Simulation summary

With r2SCAN meta-GGA, we obtain for AgMn2S4 (Fd-3m) a main component Vzz of the EFG tensor at Ag of 0.00 ×10²¹ V/m², a main component Vzz of the EFG tensor at Mn of -1.13 ×10²¹ V/m², a quadrupole asymmetry parameter for manganese of 0.00, a Mn quadrupolar coupling magnitude of 8.99 MHz, a highest pure quadrupole resonance frequency of manganese of 2.70 MHz and a main component Vzz of the EFG tensor at S of 0.23 ×10²¹ V/m².
Calculations on AsTe2 (P-3m1) with r2SCAN+rVV10 yield a main component Vzz of the EFG tensor at As of -0.39 ×10²¹ V/m², a quadrupole asymmetry parameter for arsenic of 0.00, an As quadrupolar coupling magnitude of 2.97 MHz, a highest pure quadrupole resonance frequency of arsenic of 1.48 MHz, a main component Vzz of the EFG tensor at Te of 5.74 ×10²¹ V/m² and a quadrupole asymmetry parameter for tellurium of 0.00.
Calculations on Na2LiCe3S6 (C2/m) with r2SCAN meta-GGA yield a main component Vzz of the EFG tensor at Na of 0.084 ×10²¹ V/m², a quadrupole asymmetry parameter for sodium of 0.03, a Na quadrupolar coupling magnitude of 0.211 MHz, a highest pure quadrupole resonance frequency of sodium of 0.106 MHz, a main component Vzz of the EFG tensor at Li of 0.008 ×10²¹ V/m² and a quadrupole asymmetry parameter for lithium of 0.07.
Calculations on Ra3MgTa2O9 (P-3m1) with r2SCAN meta-GGA yield a main component Vzz of the EFG tensor at Mg of -0.13 ×10²¹ V/m², a quadrupole asymmetry parameter for magnesium of 0.00, a Mg quadrupolar coupling magnitude of 0.624 MHz, a highest pure quadrupole resonance frequency of magnesium of 0.187 MHz, a main component Vzz of the EFG tensor at Ta of 3.26 ×10²¹ V/m² and a quadrupole asymmetry parameter for tantalum of 0.00.
With r2SCAN meta-GGA, we obtain for Fr3KCd2F9 (P-3m1) a main component Vzz of the EFG tensor at K of -1.23 ×10²¹ V/m², a quadrupole asymmetry parameter for potassium of 0.00, a K quadrupolar coupling magnitude of 1.79 MHz, a highest pure quadrupole resonance frequency of potassium of 0.897 MHz, a main component Vzz of the EFG tensor at Cd of 1.36 ×10²¹ V/m² and a quadrupole asymmetry parameter for cadmium of 0.00.
With r2SCAN meta-GGA, we obtain for TiMn2Rh3 (P4/mmm) a main component Vzz of the EFG tensor at Ti of 1.52 ×10²¹ V/m², a quadrupole asymmetry parameter for titanium of 0.00, a Ti quadrupolar coupling magnitude of 9.10 MHz, a highest pure quadrupole resonance frequency of titanium of 1.95 MHz, a main component Vzz of the EFG tensor at Mn of -0.18 ×10²¹ V/m² and a quadrupole asymmetry parameter for manganese of 0.00.
Calculations on Na3Tl3PuI8 (R-3m) with r2SCAN+U yield a main component Vzz of the EFG tensor at Na of 0.055 ×10²¹ V/m², a quadrupole asymmetry parameter for sodium of 0.77, a Na quadrupolar coupling magnitude of 0.140 MHz, a highest pure quadrupole resonance frequency of sodium of 0.076 MHz, a main component Vzz of the EFG tensor at Tl of -2.95 ×10²¹ V/m² and a quadrupole asymmetry parameter for thallium of 0.02.
Calculations on WCrAl (P3m1) with r2SCAN meta-GGA yield a main component Vzz of the EFG tensor at W of -13.4 ×10²¹ V/m², a quadrupole asymmetry parameter for tungsten of 0.00, a main component Vzz of the EFG tensor at Cr of 1.12 ×10²¹ V/m², a quadrupole asymmetry parameter for chromium of 0.00, a Cr quadrupolar coupling magnitude of 4.05 MHz and a highest pure quadrupole resonance frequency of chromium of 2.02 MHz.